Computed values

r²SCAN run on rhombohedral Ti₅N₃H₂ (R3̄m, rhombohedral) finished: atomic volume = 9.4 Å³/atom